First-principles data

According to rev-vdW-DF2, AlB2P3 [Cmcm] has a ΔHf of 0.10 eV per atom.

According to GGA-PBEsol, AgVSe2 [R-3m] (remark: not the ground state) has a volume of 18.9 A^3/atom.

At the r²SCAN level, an atomically thin sheet of Al₂BN₃ shows an ionization potential (IP) of 5.54 eV.

According to GGA-PBE, zirconium orthosilicate (ZrSiO₄) [No. 18] has an effective mass of electrons of 1.00 m_e.

According to GW (G₀W₀@PBE), ZnSiN2 [R3m] (-2.25% uniaxial strain along [11-20]) has a calculated bandgap of 1.96 eV.

According to optB88-vdW, Al4Se3S [P3m1] has a hole eff. mass (directional harmonic avg.) of 0.454 m_e.

At the PBE+U level, EuCu₂GeS₄ [No. 152] shows a unit-cell parameter a of 6.181 Å and a cell length c of 15.30 Å.

At the RPBE level, tin(IV) selenide (SnSe₂) [No. 122] shows a calculated minimum direct band gap of 1.510 eV. In experiments on SnSe2 (CdI2 type, P-3m1), the smallest direct gap is 1.62 eV (single crystal, 300 K, forbidden direct transitions, optical absorption edge).

According to MACE-MPA-0 (machine-learned potential), CsBiNb2O7 [P4/mmm] has a K0 of 76 GPa.

According to PW91, Ge₂SSe [No. 11] has a hole eff. mass (directional harmonic avg.) of 0.476 m_e.

According to MS2, copper gallium disulfide (CuGaS₂) [No. 194] has a hole eff. mass (directional harmonic avg.) of 0.652 m_e. In experiments on CuGaS2 (chalcopyrite, I-42d), the hole mass is 0.69 m_e.

At the GGA-PBE level, Sr2TlAsI2 [P-6m2] (+2.25% biaxial strain in the (0001) plane) shows a volume of 40.3 A^3/atom.

According to PET-MAD-S 1.6 (machine-learned potential), Mo₂Zr₂C₃N [No. 166] has a Voigt–Reuss–Hill shear modulus of 110.4 GPa, an E_VRH of 290.6 GPa, a second-order elastic constant C11 of 438.1 GPa, a second-order elastic constant C12 of 192.9 GPa, a second-order elastic constant C13 of 179.4 GPa and a second-order elastic constant C33 of 395.1 GPa.

According to PBE+D3(BJ), WMoS₄ [No. 160] (+3% uniaxial strain along [11-20]) has a unit-cell parameter a of 3.162 Å, a cell length c of 35.85 Å, a density of 6.435 g/cm3, a mean nearest-neighbour (NN) spacing of 2.395 Å, a minimum first-shell coordination distance d_min of S of 2.391 Å and a d_max from S to its first coordination shell of 2.423 Å.

According to GW (G₀W₀@PBE), Sb₂SSeTe [No. 160] (+0.75% biaxial strain in the (0001) plane) has a calculated bandgap of 0.57 eV.

At the GGA-PBE level, Na₂LiFeF₆ [No. 164] shows a magnetic moment per atom of 0.50 μB/atom.